Simulation summary

When tetragonal Ti2Cr in I4/mmm is calculated with DFT (LDA), the density of states within about 0.2 eV of the Fermi energy is 1.757 states/eV per atom and the average band velocity magnitude at EF is 2.367 10⁵ m/s.
We ran vdW-DF-C09 on AgCu in P4/nmm and found that its density of states within about 0.2 eV of the Fermi energy is 0.290 states/eV per atom.